At the LAK on r2SCAN geometries level, an O atom (bonded to 2 In and 1 Ga; 1.41 Å from the defect) at an O vacancy holding two H (charge +2; as one H on metal and a hydroxyl; the missing O was bonded to 3 In; nearest metals In at 2.0 Å, In at 2.1 Å, In at 2.3 Å, Zn at 3.1 Å and In at 3.2 Å) in InGaZnO₄ in the amorphous state (remark: such values missed their lab check; a learned potential made the glass) shows a quadrupole coupling C_Q of ¹⁷O of 2.89 MHz.
At the HSE06 on r2SCAN geometries level, an O atom (bonded to 4 Zn; 2.35 Å from the defect) at an O vacancy (charge +2; the missing O was bonded to 4 Zn; nearest metals Zn at 2.0 Å, Zn at 2.4 Å, Zn at 2.4 Å, Zn at 2.5 Å and Zn at 3.2 Å) in a-In-Zn-O (cation ratio In:Zn = 1:5) (remark: such values missed their lab check; a learned potential made the glass; includes a lasting rearrangement of the glass; the sign means little, as η is near 1) shows a quadrupole coupling C_Q of ¹⁷O of -2.87 MHz.
According to LAK on r2SCAN geometries, an O atom (bonded to 3 In and 1 Zn at 2.06 to 2.46 Å) in amorphous InGaZnO_x (In/Ga/Zn molar ratio 5/1/3) (sample 3, generated by quenching, no defect introduced) (remark: such values missed their lab check; a learned potential made the glass) has a quadrupole coupling C_Q of ¹⁷O of 3.13 MHz.
At the r2SCAN with semicore states level, an O atom (bonded to 1 Ga and 3 Zn at 1.85 to 2.42 Å) in amorphous InGaZnO_x (In/Ga/Zn molar ratio 1/1/4) (sample 4, generated by quenching, no defect introduced) (remark: such values missed their lab check; a learned potential made the glass) shows a quadrupole coupling C_Q of ¹⁷O of 2.61 MHz.
According to LAK on r2SCAN geometries, an O atom (bonded to 1 In, 1 Ga and 1 Zn; 3.95 Å from the defect) at interstitial H (charge +1; as a hydroxyl; nearest metals In at 2.5 Å, Zn at 2.5 Å, In at 2.7 Å, In at 2.7 Å and Zn at 2.7 Å) in amorphous InGaZnO_x (In/Ga/Zn molar ratio 1/1/2) (remark: such values missed their lab check; a learned potential made the glass) has a quadrupole coupling C_Q of ¹⁷O of 4.46 MHz.
At the r²SCAN level, an O atom (bonded to 3 In; to 4 In without the defect; 3.23 Å from the defect) at interstitial H (charge +1; as a hydroxyl; nearest metals Ga at 2.4 Å, In at 2.5 Å, Ga at 2.5 Å, In at 2.6 Å and In at 3.3 Å) in a-In-Ga-O (cation ratio In:Ga = 3:1) (remark: such values missed their lab check; a learned potential made the glass) shows a quadrupole coupling C_Q of ¹⁷O of 5.23 MHz and a field-gradient asymmetry η of 0.02.
According to LAK on r2SCAN geometries, an O atom (bonded to 1 In and 2 Ga at 1.84 to 2.19 Å) in amorphous In-Ga oxide (In:Ga = 1:5) (defect-free, quenched sample 1) (remark: such values missed their lab check; a learned potential made the glass) has a quadrupole coupling C_Q of ¹⁷O of 4.54 MHz.
At the r²SCAN level, an O atom (bonded to 4 In at 2.12 to 2.47 Å) in amorphous InGaZnO_x (In/Ga/Zn molar ratio 2/1/1) (sample 3, generated by quenching, no defect introduced) (remark: such values missed their lab check; a learned potential made the glass) shows a quadrupole coupling C_Q of ¹⁷O of 3.08 MHz and a field-gradient asymmetry η of 0.79.
According to HSE06 on r2SCAN geometries, an O atom (bonded to 4 In; 2.83 Å from the defect) at an O vacancy holding one H (charge -1; as H on metal; the missing O was bonded to 3 In; nearest metals In at 1.8 Å, In at 2.0 Å, In at 2.5 Å, Zn at 2.6 Å and In at 3.6 Å) in amorphous InGaZnO_x (In/Ga/Zn molar ratio 3/1/1) (remark: such values missed their lab check; a learned potential made the glass; metals trap two of the electrons, and in HSE06 such forms are almost never as stable as charge +1) has a quadrupole coupling C_Q of ¹⁷O of 3.77 MHz.
According to LAK on r2SCAN geometries, an O atom (bonded to 1 In, 1 Ga and 1 Zn; 3.23 Å from the defect) at an O vacancy (charge +2; the missing O was bonded to 3 In; nearest metals In at 2.3 Å, In at 2.5 Å, In at 2.7 Å, Ga at 3.3 Å and Ga at 3.9 Å) in amorphous In-Ga-Zn oxide (In:Ga:Zn = 1:2:1) (remark: such values missed their lab check; a learned potential made the glass) has a quadrupole coupling C_Q of ¹⁷O of 5.00 MHz.
According to HSE06 on r2SCAN geometries, an O atom (bonded to 1 In, 1 Ga and 1 Zn; 2.77 Å from the defect) at interstitial H (charge +1; as a hydroxyl; nearest metals In at 2.5 Å, Zn at 2.5 Å, Zn at 2.5 Å, Ga at 2.7 Å and Ga at 3.0 Å) in amorphous In-Ga-Zn oxide (In:Ga:Zn = 3:1:2) (remark: such values missed their lab check; a learned potential made the glass) has a quadrupole coupling C_Q of ¹⁷O of 6.61 MHz.
According to r²SCAN, an O atom (bonded to 4 Ga; to 3 Ga without the defect; 2.87 Å from the defect) at interstitial H (charge -1; as H on metal; nearest metals Ga at 1.5 Å, Zn at 1.7 Å, Ga at 2.9 Å, Ga at 3.3 Å and Ga at 3.4 Å) in amorphous In-Ga-Zn oxide (In:Ga:Zn = 1:4:1) (remark: such values missed their lab check; a learned potential made the glass; usually not the lowest form at this charge) has a quadrupole coupling C_Q of ¹⁷O of 4.55 MHz and a field-gradient asymmetry η of 0.23.
According to r²SCAN, an O atom (bonded to 2 In and 2 Zn; 3.92 Å from the defect) at an O vacancy holding one H (charge -1; as H on metal; the missing O was bonded to 2 Ga and 1 Zn; nearest metals Zn at 1.7 Å, Ga at 1.8 Å, Ga at 2.6 Å, Zn at 2.9 Å and In at 3.2 Å) in amorphous InGaZnO_x (In/Ga/Zn molar ratio 2/1/2) (remark: such values missed their lab check; a learned potential made the glass; it may ionize in a larger cell; metals trap two of the electrons, and in HSE06 such forms are almost never as stable as charge +1; includes a lasting rearrangement of the glass) has a quadrupole coupling C_Q of ¹⁷O of 2.32 MHz and a field-gradient asymmetry η of 0.75.
At the HSE06 on r2SCAN geometries level, an O atom (bonded to 1 In and 3 Zn; 2.98 Å from the defect) at an O vacancy (charge 0; the missing O was bonded to 2 In and 2 Zn; nearest metals In at 2.0 Å, Zn at 2.0 Å, Zn at 2.1 Å, In at 2.4 Å and Zn at 3.4 Å) in a-In-Zn-O (cation ratio In:Zn = 1:2) (remark: such values missed their lab check; a learned potential made the glass; it may ionize in a larger cell; the sign means little, as η is near 1) shows a quadrupole coupling C_Q of ¹⁷O of -2.01 MHz.
At the r²SCAN level, an O atom (bonded to 3 In; 3.63 Å from the defect) at an O vacancy (charge +2; the missing O was bonded to 3 In; nearest metals In at 2.3 Å, In at 2.5 Å, In at 3.0 Å, In at 3.2 Å and In at 3.5 Å) in amorphous InGaZnO_x (In/Ga/Zn molar ratio 10/1/1) (remark: such values missed their lab check; a learned potential made the glass) shows a quadrupole coupling C_Q of ¹⁷O of 4.84 MHz and a field-gradient asymmetry η of 0.16.
According to LAK on r2SCAN geometries, an O atom (bonded to 3 Ga; 3.01 Å from the defect) at interstitial H (charge -1; as H on metal; nearest metals Ga at 1.6 Å, Ga at 2.4 Å, Ga at 2.6 Å, Ga at 2.9 Å and Ga at 2.9 Å) in Ga₂O₃ in the amorphous state (remark: such values missed their lab check; a learned potential made the glass; the structure isn't a minimum in HSE06; usually not the lowest form at this charge) has a quadrupole coupling C_Q of ¹⁷O of 5.42 MHz.
At the LAK on r2SCAN geometries level, an O atom (bonded to 4 In; 3.32 Å from the defect) at interstitial H (charge +1; as a hydroxyl; nearest metals Ga at 2.4 Å, In at 2.6 Å, In at 2.6 Å, In at 2.9 Å and Ga at 3.2 Å) in amorphous InGaZnO_x (In/Ga/Zn molar ratio 4/1/1) (remark: such values missed their lab check; a learned potential made the glass) shows a quadrupole coupling C_Q of ¹⁷O of -2.17 MHz.
At the HSE06 on r2SCAN geometries level, an O atom (bonded to 2 In and 2 Ga at 1.86 to 2.45 Å) in a-In-Ga-O (cation ratio In:Ga = 2:1) (sample 2, generated by quenching, no defect introduced) (remark: such values missed their lab check; a learned potential made the glass) shows a quadrupole coupling C_Q of ¹⁷O of 4.65 MHz.